crystal, space group, case, measured, method, remark, formation energy [eV per atom]
HgIn4As4S, R3m, -, -, PET-OMAD-S (machine-learned potential), -, -0.21
Cu2HgSnSSe3, Cm, -, -, DFT (LDA), doubtful: it includes the strain energy of another functional's geometry, -0.28
Nb5W4Mo, P4/mmm, -, -, r2SCAN+rVV10, -, -0.05
CsKNa2Mg4P4, I4mm, -, -, DFT (r2SCAN), -, -0.74
PtCu15, P-6m2, -, -, SevenNet-0 (machine-learned potential), -, -0.03
MgHg4Se2Te3, I-4m2, -, -, SevenNet-l3i5 (machine-learned potential), -, -0.32
PdAl3Bi3, I4mm, -, -, DFT (r2SCAN), -, -0.01
Y2ScGaO6, R-3, -, -, DFT (PBEsol), -, -3.19
Ga2Al3BN6, R3, -, -, SCAN+rVV10, doubtful: it includes the strain energy of another functional's geometry, -1.21
Ag2HfBr5I, I4mm, -, -, r2SCAN+rVV10, -, -1.06
In2GaAlSb2As2, Cm, -, -, DFT (r2SCAN), -, -0.32
PdNi2In, I-4m2, -, -, DFT (r2SCAN), -, -0.15
Ni6CuAgGa4, I4/mmm, -, -, BEEF-vdW, -, -0.22
WVS2Se2, P-6m2, -, -, rMS-RPBEl, doubtful: it includes the strain energy of another functional's geometry, -0.61
LaCoSi2, Cmcm, -, -, DFT (PBEsol), -, -0.80
InGa3P2Sb2, Cc, -, -, PET-OMat-S (machine-learned potential), -, -0.17
Pb2SnS2Te, I4/mmm, -, -, RPA@r2SCAN, -, -0.50
Cd3HgZn3S7, R3m, -, -, OFR2, doubtful: it includes the strain energy of another functional's geometry, -0.70
Na2Zn2AsP, P-4m2, -, -, hybrid DFT (HSE06), doubtful: it includes the strain energy of another functional's geometry, -0.34
AgCu2AlTe4, I-42m, -, -, DFT (PBEsol), -, -0.12
CS2, P42/mnm, -, -, DFT (PBEsol), doubtful: it includes the strain energy of another functional's geometry, 0.38
RuPt3Ni4Ge4, P3m1, -, -, mBEEF, doubtful: it includes the strain energy of another functional's geometry, -0.27
Ba2Ag4InSn3, P-4m2, -, -, PET-OMAD-S (machine-learned potential), -, -0.40
Mn2FePtCo2, P4mm, -, -, mBEEF, doubtful: it includes the strain energy of another functional's geometry, -0.30
TaCoRuAl5, Pmm2, -, -, MACE-MPA-0 (machine-learned potential), doubtful: it relaxed to a cell whose proportions differ from the given one's by over 8%, -0.34
TaCr2, P63/mmc, -, TaCr2 (phase not stated): formation enthalpy -27 kJ/mol, DFT (r2SCAN), -, 0.07
NbAlCo, P6_3/mmc, -, -, hybrid DFT (HSE06), "doubtful: a missing or small moment may come from starting with too little spin, or none", -0.15
CsBiCl6, R-3m, -, -, hybrid DFT (HSE06), -, -0.96
6H-SiC, P63mc, started as P63mc, "formation enthalpy -65.2 kJ/mol, or -0.338 eV/atom (6H, 298 K)", DFT (PBEsol), -, -0.27
Ag2CdGeS3Se, Cm, -, -, SCAN, doubtful: it includes the strain energy of another functional's geometry, -0.40
ErSBr, Pmmn, -, -, r2SCAN+D3(BJ), -, -2.39
UCoGe, P6_3/mmc, -, -, DFT (r2SCAN), doubtful, -0.33